Relaxed structures from a DFT study of In on Al's site near the interface of amorphous Al2O3 on amorphous In3GaZn2O8

They can include metastable forms and reference structures, such as a clean host or a free molecule. Learned potentials proposed many of the starting structures, and made any amorphous part.

A periodic cell (Al103Ga20In61O316Zn40), relaxed in HSE06:
540
Lattice="11 11 0 -11 11 0 0 0 26.1985" pbc="T T T"
O 0.304 10.061 0.226
O 0.296 21.037 0.221
O 7.521 9.449 0.273
O -3.475 9.464 0.255
In -2.751 3.519 0.413
O 5.426 7.143 0.445
In -2.793 14.53 0.403
O -5.47 7.176 0.642
In 2.546 3.733 0.673
In 2.576 14.751 0.68
Zn -4.091 11.224 0.786
Zn 6.897 11.225 0.795
Zn -7.412 11.33 0.777
Zn 3.601 11.328 0.765
O -1.802 16.18 1.003
Ga -5.304 16.299 1.005
O -1.789 5.172 1.066
Ga -5.266 5.292 1.069
In -1.641 9.082 1.111
O -5 14.222 1.116
In 3.459 18.453 1.107
O 1.306 18.697 1.145
In -1.622 20.083 1.08
In 3.402 7.447 1.164
O 1.247 7.72 1.192
O 5.976 14.213 1.169
O 3.836 5.211 1.427
In 0.072 5.996 1.447
O 3.86 16.221 1.436
In 0.073 17.005 1.412
Zn 0.051 2.397 1.645
Zn 0.046 13.385 1.614
O -1.817 2.252 1.73
O -1.829 13.259 1.693
O -7.737 9.664 1.756
O 3.253 9.666 1.765
O -7.703 13.023 1.925
O 3.289 13.022 1.924
Zn -9.674 9.69 1.959
Zn 1.313 9.729 1.97
O 1.037 3.964 2.293
O 1.028 14.956 2.271
O -1.555 7.483 2.435
O -5.142 11.136 2.421
O 5.842 11.127 2.432
O -1.539 18.477 2.397
O -2.147 10.498 2.597
O 8.857 10.485 2.59
O -10.131 11.778 2.586
O 0.853 11.779 2.592
O -4.498 16.718 2.694
Zn -2.556 16.727 2.718
O -4.492 5.668 2.786
Zn -2.551 5.72 2.768
In -5.632 13.132 2.753
In 5.346 13.125 2.789
O -7.097 7.263 3.162
O 3.925 7.253 3.177
Zn 4.13 5.158 3.428
Zn 4.142 16.18 3.441
Ga -0.684 11.071 3.539
Ga 10.326 11.072 3.513
Ga -8.646 12.523 3.49
Ga 2.34 12.528 3.484
Zn -2.123 13.705 3.531
Zn -2.127 2.702 3.561
O 0.571 6.487 3.638
In -6.753 9.426 3.594
In 4.256 9.451 3.593
O 0.563 17.485 3.605
O 0.246 20.423 3.64
O 0.245 9.432 3.661
O -3.838 12.959 3.943
O 7.155 12.953 3.958
O -1.575 15.496 4.007
O -1.559 4.484 4.051
Ga -0.794 7.725 4.133
Ga -0.802 18.718 4.11
O -4.871 8.935 4.205
O 6.133 8.931 4.186
In -3.749 10.702 4.156
In 7.259 10.697 4.159
O -6.252 14.495 4.163
O 4.728 14.502 4.2
In 0.65 4.42 4.333
Zn 2.318 7.085 4.329
O -7.479 11.327 4.301
O 3.518 11.343 4.303
In 0.645 15.423 4.309
Zn 2.303 18.087 4.3
O -0.962 1.465 4.623
In -4.564 6.911 4.607
In 6.419 6.906 4.576
O -0.967 12.487 4.62
O 2.676 5.25 4.843
O 2.662 16.257 4.838
O 1.775 2.566 4.897
O 1.767 13.571 4.889
O -2.458 7.138 5.02
O -2.47 18.136 4.989
O -8.073 8.683 5.239
O 2.942 8.692 5.24
Zn 1.186 9.482 5.405
Zn 1.172 20.474 5.397
O -2.173 10.175 5.591
O 8.818 10.164 5.601
In -4.694 13.88 5.611
In 6.313 13.878 5.629
O -4.136 4.99 5.695
O -4.153 15.996 5.659
O -0.16 8.093 5.912
O -0.172 19.083 5.89
Zn -6.669 11.508 6.05
O -4.646 11.501 5.997
O 6.347 11.482 5.997
In -2.049 15.978 6.046
In -2.035 4.967 6.083
Zn 4.328 11.499 6.058
In 3.122 14.87 6.217
In 3.101 3.885 6.251
O 0.122 4.849 6.308
O -5.837 6.932 6.274
O 5.164 6.937 6.264
O 0.094 15.852 6.276
Zn 1.163 1.581 6.537
In 9.161 12.035 6.497
In -1.855 12.051 6.488
Zn 1.159 12.59 6.534
O -6.487 13.396 6.608
O 4.52 13.381 6.617
O -2.896 13.952 6.749
O -2.885 2.935 6.759
In -2.112 8.407 6.845
In -2.125 19.398 6.835
O -9.85 10.648 6.878
O 1.168 10.656 6.885
Zn 0.372 6.569 7.086
In -7.117 8.247 7.121
In 3.893 8.247 7.131
Zn 0.365 17.564 7.066
Zn -5.142 5.463 7.319
Zn -5.142 16.467 7.304
O -0.402 2.039 7.498
O -0.409 13.036 7.495
O -6.676 10.277 7.594
O 4.322 10.274 7.607
O -1.665 17.406 7.633
O -1.65 6.408 7.653
O 2.126 2.808 7.771
O 2.124 13.823 7.753
O 1.789 7.756 7.872
O 1.777 18.751 7.864
O -3.82 8.737 7.966
O 7.176 8.731 7.974
In 6.447 10.748 8.005
In -4.555 10.752 8.002
O 4.163 4.71 8.077
O 4.17 15.702 8.079
Ga 0.936 9.463 8.233
Ga 0.928 20.459 8.231
O 8.368 11.544 8.408
O -2.636 11.552 8.403
In -6.989 13.521 8.705
In 4.004 13.523 8.701
O -0.815 9.136 8.792
O -0.821 20.127 8.789
O -4.176 4.81 8.924
O -5.039 12.709 8.928
O 5.961 12.705 8.927
In -3.22 13.772 8.851
In 7.782 13.767 8.857
O -4.185 15.816 8.911
In 0.367 2.998 9.121
In 0.363 13.999 9.113
O -6.623 8.014 9.211
O 4.384 8.009 9.222
Zn -2.371 16.585 9.246
Zn -2.366 5.584 9.262
O -1.564 3.83 9.721
O -1.57 14.833 9.716
Zn 2.255 7.509 9.826
O -9.168 9.631 9.837
O 1.834 9.628 9.844
In -7.03 10.077 9.847
Zn 2.255 18.506 9.814
In -4.446 8.134 9.86
In 6.556 8.134 9.873
In 3.971 10.078 9.859
In 4.794 5.215 10.039
O -7.699 12.031 9.964
O 3.291 12.032 9.96
In 4.798 16.205 10.044
O -4.918 10.161 10.171
O 6.081 10.162 10.18
In -1.732 11.089 10.195
In 9.272 11.089 10.2
O -0.103 1.289 10.334
Ga -0.866 8.058 10.345
O -0.109 12.293 10.332
Ga -0.868 19.052 10.34
O 1.794 3.777 10.4
O -2.512 7.198 10.406
O 1.791 14.767 10.392
O -2.511 18.186 10.409
O 0.503 6.912 10.636
O 0.505 17.911 10.63
Zn -9.444 11.439 10.66
Zn 1.545 11.434 10.657
O -6.405 14.263 10.708
O 4.593 14.254 10.706
Zn -5.051 12.645 10.926
Zn 5.95 12.638 10.921
O -3.032 12.679 10.891
O 7.972 12.679 10.891
O 3.19 17.32 11.042
O 3.189 6.322 11.053
O -5.012 6.507 11.126
O 5.991 6.499 11.135
O -1.168 9.517 11.523
O -1.178 20.51 11.519
Ga -8.031 13.839 11.58
Ga 2.964 13.822 11.57
In 1.395 16.338 11.844
In -1.795 2.977 11.892
In 1.394 5.341 11.858
In -1.793 13.97 11.893
O -7.276 9.528 12.005
O 3.726 9.52 12.018
Zn -3.158 6.424 12.156
Zn -3.157 17.411 12.16
In -6.53 7.475 12.285
In 4.475 7.468 12.298
O 2.112 12.344 12.296
O -8.89 12.363 12.3
O -0.161 3.995 12.443
O -0.169 15.005 12.433
O -3.047 4.562 12.616
O -3.048 15.551 12.638
O -4.783 8.535 12.721
O 6.222 8.534 12.722
O -5.656 12.214 12.687
O 5.353 12.216 12.685
Zn -5.485 10.325 12.785
Zn 5.518 10.326 12.792
O 2.9 15.154 12.834
O 2.903 4.161 12.854
O -0.966 1.415 13.304
Ga -1.077 8.97 13.307
O -0.96 12.412 13.305
Ga -1.088 19.97 13.302
O -2.309 7.593 13.507
O -2.312 18.584 13.513
Ga 0.853 1.464 13.597
In -8.539 9.449 13.647
Ga 0.86 12.437 13.597
O 0.626 8.39 13.742
In 2.473 9.435 13.669
O 0.617 19.397 13.736
O 0.866 5.69 14.002
O 3.419 7.514 14.022
O 0.87 16.689 13.993
O 3.396 18.53 13.998
Al -0.045 4.228 14.168
Ga -5.095 13.016 14.211
Ga 5.916 13.043 14.195
O 5.688 14.885 14.239
Al -0.021 15.214 14.158
Al -3.476 4.222 14.291
O -5.33 14.862 14.267
Al -3.504 15.194 14.298
Zn 3.842 4.476 14.406
O -3.286 13.4 14.443
O 7.722 13.422 14.44
Zn 3.855 15.463 14.375
O -9.637 10.97 14.548
In -3.875 8.521 14.593
In 7.123 8.521 14.596
O 1.369 10.956 14.565
O 0.95 2.898 14.742
O -4.65 10.468 14.675
O 6.354 10.462 14.674
O 0.99 13.89 14.71
O -1.574 9.939 14.823
O 9.42 9.946 14.814
Al 0.745 18.1 14.943
Al 0.747 7.098 14.957
O -1.555 4.497 15.053
O -1.513 15.452 15.088
In -1.838 12.082 15.21
In 9.152 12.093 15.208
O -3.719 5.707 15.357
O -3.704 16.672 15.373
O -7.937 9.384 15.714
O 3.063 9.367 15.732
Al -7.364 7.636 15.842
O 4.066 5.772 15.946
O -0.794 7.267 15.864
Al 3.641 7.627 15.876
O -5.382 7.691 15.937
O -5.734 12.576 15.944
O 5.266 12.583 15.915
O 4.054 16.78 15.895
Al -2.009 16.958 15.944
O -0.801 18.266 15.852
Al -2.031 5.984 15.956
O 5.629 7.678 15.961
O 1.925 6.874 16.217
O 1.92 17.881 16.206
O 3.024 3.54 16.29
Al -1.234 8.975 16.31
Al -9.17 10.539 16.25
Al 1.839 10.528 16.276
Al -4.841 11.063 16.298
Al 6.151 11.075 16.289
O 3.045 14.535 16.258
Al -1.238 19.976 16.294
Al -5.232 5.867 16.388
Al 5.787 5.862 16.422
Al 1.223 2.654 16.507
Al 1.277 13.639 16.469
O -2.924 8.473 16.613
O 8.073 8.511 16.617
O -0.548 13.046 16.645
O -0.612 2.081 16.677
Al 2.378 5.199 16.723
Al 2.394 16.196 16.681
O -3.152 11.378 16.78
O 7.83 11.429 16.777
O 0.291 9.736 16.934
O -8.936 12.156 16.864
O 2.115 12.151 16.859
Al 4.566 13.878 16.944
O 0.289 20.734 16.911
O 0.646 4.328 17.036
Al -6.439 13.886 16.957
O 0.688 15.314 16.993
O -5.232 15.188 17.245
O 5.747 15.198 17.211
Al -1.161 14.592 17.297
Al -1.221 3.603 17.383
O -5.507 9.856 17.394
O 5.486 9.864 17.379
O -2.106 5.188 17.538
Al -4.468 8.284 17.481
Al 6.528 8.322 17.479
O -2.053 16.176 17.528
O -2.896 13.873 17.681
O 8.048 13.915 17.822
O -7.157 7.759 17.851
O 3.85 7.768 17.916
O -4.388 6.428 17.956
O -4.315 17.424 17.953
Al -3.732 4.484 18.108
Al -3.655 15.427 18.059
O -8.417 10.278 18.199
O 2.582 10.281 18.22
Al -6.929 9.412 18.324
Al -3.069 12.254 18.308
Al 7.91 12.258 18.333
Al 4.09 9.436 18.377
O 4.23 13.057 18.441
O 2.564 16.306 18.433
O 2.518 5.315 18.47
O -6.796 13.061 18.451
Al 0.826 20.63 18.642
Al 0.828 9.646 18.677
Al -8.451 12.157 18.689
Al 2.58 12.163 18.697
O 1.413 2.577 18.788
O 1.46 13.582 18.784
Al 2.695 17.969 18.931
Al 2.685 6.974 18.989
Al 1.069 4.385 19.095
O -4.528 11.662 19.142
O -0.748 14.504 19.111
Al 1.126 15.37 19.061
O 1.323 19.02 19.139
O -0.799 3.523 19.182
O 1.303 8.025 19.166
O -4.203 8.569 19.234
O 6.818 8.604 19.242
O 6.469 11.665 19.161
O -0.861 20.095 19.243
O -0.868 9.133 19.265
O 9.336 11.905 19.321
O -1.682 11.929 19.352
O 0.075 16.768 19.424
Al -0.124 1.868 19.52
O 0.021 5.789 19.468
O -10.238 11.201 19.547
Al -0.099 12.869 19.502
O 0.753 11.229 19.557
Al -3.744 17.918 19.61
Al -3.81 6.84 19.681
O -3.332 15.523 19.81
O -3.518 4.798 19.86
Al -1.591 5.08 19.946
Al -0.365 7.481 19.907
Al -1.518 16.018 19.893
Al -0.329 18.447 19.881
O -2.101 6.851 20.015
Al -5.933 12.576 19.957
Al 5.082 12.603 19.969
O -2.066 17.786 19.987
O -6.5 9.395 20.118
O 4.539 9.557 20.114
Al 9.489 10.381 20.224
Al -4.646 10.029 20.26
Al 6.348 10.062 20.327
Al -1.54 10.4 20.25
O -7.668 11.916 20.378
O 3.338 11.984 20.405
O 3.399 17.81 20.537
O 3.278 6.71 20.615
O 6.083 6.192 20.711
O 1.721 4.27 20.91
O -5.099 6.442 20.862
O 1.829 15.332 20.897
O -3.059 10.247 21.045
O 7.984 10.313 21.04
O -5.111 13.847 20.995
O 5.896 13.93 20.953
Al -4.55 15.532 21.175
O 0.388 1.875 21.271
Al -6.213 7.81 21.276
O 0.421 12.942 21.255
Al 6.111 15.706 21.327
Al 3.746 10.556 21.44
Al -10.071 11.176 21.42
O -5.464 11.398 21.359
O 5.589 11.487 21.407
O 2.032 9.882 21.513
Al -7.218 10.531 21.456
Al 0.906 11.229 21.463
O -1.222 4.676 21.633
O 0.059 7.502 21.635
O -8.922 9.845 21.554
O -1.141 15.651 21.595
Al 2.921 16.524 21.636
O 0.143 18.446 21.597
Al 2.77 5.445 21.705
In 4.883 7.503 21.679
O -0.641 10.455 21.747
O -0.597 21.375 21.717
O -4.881 8.834 21.944
O 6.245 8.953 22.007
Al 1.281 3.071 22.116
Al 1.347 14.124 22.084
O 4.334 15.622 22.227
Al -4.52 12.676 22.34
Al 6.487 12.805 22.287
O 4.144 4.612 22.379
Al 1.598 8.2 22.426
Al 1.682 19.159 22.387
Al 0.006 5.802 22.515
Al 0.092 16.779 22.49
O -7.409 8.248 22.588
Al -3.498 9.614 22.629
Al 7.638 9.714 22.655
O -2.863 13.331 22.708
O 8.146 13.353 22.717
O -3.861 4.893 22.844
O 1.734 6.321 22.831
O 3.379 8.401 22.798
O -3.783 15.871 22.801
O 1.851 17.306 22.8
Al -2.208 4.152 23.017
O -8.345 13.345 23.033
O 2.725 13.461 23.035
Al -2.12 15.17 22.999
O 0.55 4.034 23.347
O -7.055 10.907 23.279
O 3.973 10.986 23.255
O 0.585 15.055 23.334
Al -0.632 10.022 23.433
O 0.983 11.459 23.427
Al -0.524 21.032 23.433
O -2.1 8.93 23.472
O -4.042 11.102 23.534
O -10.058 11.361 23.45
Al -6.972 14.347 23.537
Al 4.109 14.443 23.534
O -2.011 19.942 23.484
O 7.061 11.15 23.614
O -5.493 13.37 23.689
O 5.561 13.437 23.698
O -1.248 16.905 23.708
O -1.286 5.913 23.756
O 5.096 6.699 23.78
O 0.653 8.847 23.9
Al -8.422 11.785 23.88
Al 2.623 11.88 23.867
O 0.721 19.78 23.861
O -6.056 6.427 24.142
Al -6.908 7.899 24.221
Al -4.481 16.796 24.167
Al -4.504 5.767 24.259
Al 4.048 8.004 24.336
Al -5.635 10.804 24.339
Al 5.395 10.87 24.313
Al 8.47 12.492 24.266
Al -2.44 12.584 24.271
Al -1.833 7.41 24.418
Al -1.786 18.402 24.398
O -1.697 3.39 24.647
O -1.204 11.346 24.569
O 9.789 11.338 24.58
O -1.66 14.374 24.622
O -5.671 9.103 24.818
O -3.483 18.132 24.828
O -3.516 7.128 24.853
O 5.309 9.185 24.864
Al 0.042 3.812 24.99
Al 0.086 14.802 24.98
Al 0.517 11.573 25.347
O -7.06 14.348 25.325
O 3.977 14.405 25.318
Al 0.477 0.582 25.392
O 2.722 7.995 25.441
O 2.774 19.04 25.362
O 2.333 11.556 25.536
O -4.529 15.651 25.509
O -4.438 4.617 25.601
O -8.7 11.545 25.558
O -3.577 12.817 25.625
Al -5.36 13.584 25.567
Al 5.662 13.619 25.609
Al 0.975 19.384 25.626
Al 0.922 8.408 25.659
O 7.426 12.804 25.68
O -0.824 7.777 25.808
Al -4.516 8.218 25.832
Al 6.493 8.233 25.79
O -5.839 11.755 25.831
O 5.158 11.797 25.82
O -0.779 18.747 25.793
O 0.44 2.3 25.883
O 0.457 13.289 25.86
O 0.975 4.916 26.001
O 0.999 15.916 25.987
